Computed values

PBE+D3(BJ) run on NbW3S4Se4 (P3m1), neutral W vacancy (site 3 of 3), 36-atom cell, from the pure elements finished: formation energy = 5.31 eV
DFT (r2SCAN) run on germanium nitride (I4̄3d, no. 220), neutral Ge self-interstitial, 28-atom cell, N-rich (remark: doubtful: it includes the strain energy of another functional's geometry) finished: formation energy = 7.93 eV
DFT (r2SCAN) run on TiNbCo4 (F-43m), neutral Co vacancy, 24-atom cell, from the pure elements (remark: doubtful: it includes the strain energy of another functional's geometry) finished: formation energy = 1.76 eV
SevenNet-0 (machine-learned potential) run on Ge3Si5 (Cm), neutral Ge vacancy (site 1 of 3), 32-atom cell, Ge-rich finished: formation energy = 1.86 eV
DFT (PBEsol) run on Ga₂AlSb₃ (P3m1, no. 156), neutral missing Sb atom (next to 4 Ga), 24-atom cell, from the pure elements (remark: doubtful) finished: formation energy = 2.56 eV
DFT (PBEsol) run on PtTe (R-3m), neutral Pt-on-Te antisite, 28-atom cell, Pt-rich (remark: doubtful) finished: formation energy = 1.58 eV
SevenNet-0 (machine-learned potential) run on Al2TaNbO8 (Cm), neutral Al vacancy (site 1 of 2), 36-atom cell, from the pure elements finished: formation energy = 12.05 eV
r²SCAN+SOC run on Ti2GaAl (Pmmm), neutral Ga vacancy, 32-atom cell, from the pure elements (remark: doubtful: it includes the strain energy of another functional's geometry) finished: formation energy = 3.02 eV
DFT (PBEsol) run on Fe₂TeSO₈F₂ (C2, no. 5), neutral missing O atom (site 3 of 4), 28-atom cell, from the pure elements finished: formation energy = 2.47 eV
PET-MAD-S 1.6 (machine-learned potential) run on TaNbN2 (Pm), neutral Ta vacancy (site 3 of 3), 24-atom cell, from the pure elements finished: formation energy = 3.90 eV
PBE+D3(BJ) run on Li2AuCd (Fm-3m), neutral Cd-on-Au antisite, 32-atom cell, from the pure elements finished: formation energy = 0.97 eV
DFT (PBEsol) run on wurtzite CdS (P63mc), neutral S vacancy, 36-atom cell, Cd-rich finished: formation energy = 1.43 eV
DFT (PBEsol) run on ordered Mg₀.₇₅Zn₀.₂₅O (R3̄m, no. 166), neutral missing Zn atom, 32-atom cell, from the pure elements finished: formation energy = 5.44 eV
PBE+D3 run on Sb₂STe₂ (P1, no. 1), neutral antisite Sb on the S sublattice (site 1 of 3), 30-atom cell, from the pure elements (remark: doubtful) finished: formation energy = 0.48 eV
DFT (PBE) run on PdNi₃Si₄ (P2₁/m, no. 11), neutral O at an interstitial site, 32-atom cell, from the pure elements finished: formation energy = 0.75 eV
DFT (PBEsol) run on Mo6GaAl (Pm-3), neutral Ga vacancy, 32-atom cell, from the pure elements finished: formation energy = 3.77 eV